Computed values

## Al3Pd2Ca (P6/mmm)
r2SCAN results
density of states at the Fermi energy: 0.51 per eV per atom

## K2PdH4 (I4/mmm)
r2SCAN results
electron mass m* in the basal (ab) plane: 0.67 mₑ
conduction-band effective mass along c: 1.8 mₑ

## FeTe2O5 (Pna2_1)
r²SCAN+U results
principal EFG component Vzz at the Fe site: 19.3 ×10²¹ V/m²
ηQ(Fe): 0.55

## Ra2CuBr6 (P21/c)
r²SCAN+U+rVV10 results
site-resolved magnetic moment (Cu): 0.49 Bohr magnetons